First-principles data

With PBE0-D3(BJ)/SMD//B3LYP-D4, we obtain for the formation of CH3COOH and SiF2(OH)2 from CH3C(O)OOH and SiHF2(OH) in aqueous solution (non-ionized species at 1 mol·L⁻¹ in pure water, solvent not modeled explicitly) (remark: checked against only a few measurements) a G(products) − G(reactants) at 25 °C of -439.2 kJ mol⁻¹.

Calculations on the gas-phase ion-pair dissociation e⁻ + SeCl(NH2) → Se(NH2)⁺ + Cl⁻ + e⁻ with ωB97M-V//ωB97X-D3(BJ) (remark: not checked against measurements; spin-contaminated) yield a thermochemical onset at 0 K of 7.50 eV.